r2SCAN meta-GGA run on GaAs, V_As–Ga_As center, charge state +1 (remark: such values missed their lab check; one k-point can split like atoms by about 0.3 eV) finished: initial-state As 3d binding-energy shift from the perfect crystal (mean over 2 atoms 3.4 Å from the defect's centre) = 0.05 eV, initial-state As 3d binding-energy shift from the perfect crystal (mean over 2 atoms 3.5 Å from the defect's centre) = 0.31 eV, initial-state As 3d binding-energy shift from the perfect crystal (mean over 2 atoms 5.0 Å from the defect's centre) = 0.36 eV, initial-state As 3d binding-energy shift from the perfect crystal (mean over 2 atoms 5.1 Å from the defect's centre) = 0.00 eV, initial-state As 3d binding-energy shift from the perfect crystal (one atom 5.3 Å from the defect's centre) = 0.19 eV, initial-state As 3d binding-energy shift from the perfect crystal (mean over 2 atoms 5.6 Å from the defect's centre) = 0.37 eV